DFT results

crystal  system  functional  remark  result
Cl_O defect in a-In-Ga-Zn-O with a cation ratio of In:Ga:Zn = 2:2:1  O position with first-shell Ga at 1.82, 1.86 Å and Zn at 1.95 Å in the undefected host, E_F at the CB minimum, (1/2)Cl2 and (1/2)O2 as energy references  HSE06  a learned potential made the glass; not checked against measurements; one site in one model  formation energy (charge +1) 2.06 eV
nitrogen substituting for oxygen in amorphous gallium zinc oxide with Ga:Zn = 1:1  O position with first-shell Ga at 1.83, 1.84 Å and Zn at 1.98 Å in the undefected host, E_F at the CB minimum, (1/2)N2 and (1/2)O2 as energy references  HSE06 (relaxed in HSE06)  a learned potential made the glass; not checked against measurements, and a related check on crystals missed; one site in one model  formation energy (charge +1) 7.10 eV; formation energy (charge 0) 4.52 eV; formation energy (charge -1) 3.11 eV
CH3NC(CH3)NCH on Ru(10-11)  -  optB88-vdW//rev-vdW-DF2  the same calculation in rev-vdW-DF2 missed its lab check  formation energy (against CH4(g), NH3(g) and H2(g)) 2.44 eV
MoI2 adsorbed on Mo(110)  -  optB88-vdW//rev-vdW-DF2  the same calculation in rev-vdW-DF2 missed its lab check; a bond is so stretched that an adsorbate may be little more than its pieces; some starts fell apart, so it may be short-lived  formation energy (against Mo(s), HI(g) and H2(g)) -4.08 eV
N_O defect in melt-quenched amorphous InGaZnO4 (quench rate: 270 K/ps)  O site coordinated by one Ga (1.88 Å), two In (2.08, 2.36 Å) and one Zn (2.28 Å) in the pristine host, Fermi level at CBM, relative to ½N2 and ½O2  DD-PBE0  a learned potential made the glass; not checked against measurements, and a related check on crystals missed; one site in one model  formation energy (charge -1) 3.16 eV
CH3C(CH)CH2* on Si-terminated Mo3Si(110)  -  optB88-vdW//rev-vdW-DF2  the same calculation in rev-vdW-DF2 missed its lab check  formation energy (against CH4(g) and H2(g)) 3.11 eV
Cl interstitial in amorphous Ga-Zn-O (Ga:Zn = 1:5)  site with chloride when q = -1, Cl–Zn bond lengths 2.33 and 2.59 Å, n-type limit with E_F at the CBM, vs. 1/2 Cl2  HISS  a learned potential made the glass; not checked against measurements; one site in one model  formation energy (charge -1) -2.10 eV
Ti(N(CH3)2)2 adsorbed on Si-terminated C49-TiSi2(021) (axes a < c < b)  -  optB88-vdW//rev-vdW-DF2  the same calculation in rev-vdW-DF2 missed its lab check  formation energy (against Ti(s), CH4(g), NH3(g) and H2(g)) 0.77 eV
CH3C adsorbed on the (010) surface of ScSi with mixed Sc/Si termination (lattice parameters c < a < b)  -  rev-vdW-DF2  this method missed its lab check  formation energy (against CH4(g) and H2(g)) 1.96 eV
atomic H adsorbed on Rh(111) precovered with 13.9 F per nm²  1.01 nm² cell  optB88-vdW//rev-vdW-DF2  the same calculation in rev-vdW-DF2 missed its lab check on clean surfaces; an adsorbed atom has sunk below the surface  formation energy (against H2(g)) 0.47 eV; change in adsorption energy from the clean surface (positive if weaker) 0.93 eV
Ti(N(CH3)2)2Cl adsorbed on Al-terminated Al3Ti(110)  -  r2SCAN+rVV10//rev-vdW-DF2  the same calculation in rev-vdW-DF2 missed its lab check  formation energy (against Ti(s), CH4(g), NH3(g), HCl(g) and H2(g)) -0.36 eV
O interstitial in 1:4:1 (In:Ga:Zn) amorphous In-Ga-Zn oxide  at a site where it rests at charge 0 as a peroxide ion, with O bonded to Zn at 1.96 Å, Ga at 2.08 Å, and O bonded to Ga at 1.88 Å, Zn at 2.08 Å, Fermi level at the conduction band minimum, against ½O2  HSE06  a learned potential made the glass; not checked against measurements, and a related check on crystals missed; a single hole may be bound too weakly; one site in one model  formation energy (charge -1) 0.17 eV
CCCCC on Ni-terminated delta-Ni2Si(100) (axes b < a < c)  -  RPBE//rev-vdW-DF2  the same calculation in rev-vdW-DF2 missed its lab check  formation energy (against CH4(g) and H2(g)) 11.07 eV
further O atom added to Ir(111) with an existing O coverage of 5.8 atoms nm⁻²  periodic surface cell of 1.03 square nanometres  RPBE//rev-vdW-DF2  the same calculation in rev-vdW-DF2 missed its lab check on clean surfaces  formation energy (against H2O(g) and H2(g)) 1.32 eV; change in adsorption energy from the clean surface (positive if weaker) 0.47 eV
CH3C adsorbate on the Al/Sc-terminated Al3Sc(111) facet  -  optB88-vdW//rev-vdW-DF2  the same calculation in rev-vdW-DF2 missed its lab check  formation energy (against CH4(g) and H2(g)) 1.90 eV
H_i at the Si3N4/GaN interface for both polarities of GaN  0.2 Å into the amorphous Si3N4 from interface 2, the N face, (000-1), of GaN against Si3N4, bonded to 1 N at charge +1, bonded to 1 N at charge -1, Fermi level at the VBM of GaN, against H2 molecules  r2SCAN  one site in one model; not checked against measurements  formation energy (charge +1) -2.63 eV
CH3C(N)CH2O on Cu(111)  -  r2SCAN+rVV10//rev-vdW-DF2  the same calculation in rev-vdW-DF2 missed its lab check  formation energy (against CH4(g), NH3(g), H2O(g) and H2(g)) 3.88 eV
F interstitial in 2:1:2 (In:Ga:Zn) amorphous In-Ga-Zn oxide  fluoride site in the -1 state, F–cation distances 2.18 Å (Zn), 2.30 Å (In), 2.45 Å (In), E_F at the CB edge, vs. ½F2  DD-PBE0  a learned potential made the glass; not checked against measurements; one site in one model  formation energy (charge -1) -3.34 eV
cyclic CH2CH2CH2CH2CH adsorbed on Si-terminated NbSi2(10-12)  -  rev-vdW-DF2  this method missed its lab check  formation energy (against CH4(g) and H2(g)) 3.07 eV
interstitial F in amorphous Ga-Zn oxide (Ga:Zn = 2:1)  at a site where it rests at charge -1 as a fluoride ion, with F bonded to Ga at 1.91 Å, Zn at 1.96 Å, Fermi level at the conduction band minimum, against ½F2  HSE06  a learned potential made the glass; not checked against measurements; one site in one model  formation energy (charge -1) -3.20 eV
fluorine substituting for oxygen in amorphous indium gallium oxide with In:Ga = 1:2  O site, original bond lengths 1.82 Å (Ga), 2.10 Å (In), 2.21 Å (In), Fermi energy at the CBM, relative to ½F2 and ½O2  HSE06 (relaxed in HSE06)  a learned potential made the glass; not checked against measurements; one site in one model  formation energy (charge +1) -0.79 eV
Mo(cyclo[CCHCHCHCHCH])(C6H6) adsorbed on Mo/N-terminated β-Mo2N(001)  -  optB88-vdW//rev-vdW-DF2  the same calculation in rev-vdW-DF2 missed its lab check  formation energy (against Mo(s), CH4(g) and H2(g)) 10.02 eV
CH adsorbate on the Al/Ir-terminated IrAl(110) facet  -  r2SCAN+rVV10//rev-vdW-DF2  the same calculation in rev-vdW-DF2 missed its lab check  formation energy (against CH4(g) and H2(g)) 1.51 eV
Co(CH3CH(CH3)NC(CH2)NCH(CH3)CH3)(iPr-amd) adsorbed on Si-terminated CoSi2(111)  iPr-amd: N,N'-diisopropylacetamidinate  RPBE//rev-vdW-DF2  the same calculation in rev-vdW-DF2 missed its lab check  formation energy (against Co(s), CH4(g), NH3(g) and H2(g)) 19.14 eV